Within DFT (PBE), CsLiMoO4 in F-43m is found to have a lowest zone-center optical phonon frequency (negative if imaginary) of -65.44 cm⁻¹.

SnZr2CGe2 in P3m1 was studied in vdW-DF-C09, where its density of states within about 0.2 eV of the Fermi energy equals 0.566 states/eV per atom.